With HSE06, we obtain for HfPd4Au in F-43m a volume of 16.4 Å³ per atom.

With r2SCAN+D4, we obtain for Ga3Al2Bi4Sb in P1 a volume of 31.1 Å³ per atom.

With PET-OMAD-S (machine-learned potential), we obtain for SnGe$_5$ in P-4m2, No. 115 a volume of 24.7 Å³ per atom.

With SOGGA11, we obtain for Mg$_2$Pd$_3$As in C2/m, No. 12 a volume of 16.2 Å³ per atom.

With PBEsol, we obtain for Cu$_4$S$_3$O in I-42m, No. 121 a volume of 15.4 Å³ per atom.

With rMS-RPBEl, we obtain for TaVIr$_6$Al$_4$ in I4/mmm, No. 139 (-1.2% uniaxial strain along [001]) a volume of 13.8 Å³ per atom.

With r2SCAN, we obtain for Mg$_3$ZnTe$_4$ in P-43m, No. 215 (+3% biaxial strain in the (111) plane) a volume of 33.7 Å³ per atom.

With HSE06, we obtain for AlLa in Pm-3m, No. 221 a volume of 27.5 Å³ per atom.

Calculations on Ga$_2$InNSbAs in Cm, No. 8 with r2SCAN yield a volume of 21.6 Å³ per atom.

Calculations on FrAuSe in Cmcm, No. 63 with MS1 yield a volume of 42.5 Å³ per atom.

With GFN1-xTB (tight binding), we obtain for AlB$_3$N$_4$ in Cm, No. 8 (-0.8% uniaxial strain along [100]) (remark: doubtful: it relaxed to a cell whose proportions differ from the given one's by over 8%) a volume of 9.4 Å³ per atom.

Calculations on Cd$_3$Se$_2$Te in P3m1, No. 156 (-1.5% biaxial strain in the (0001) plane) with HSE06 yield a volume of 30.5 Å³ per atom.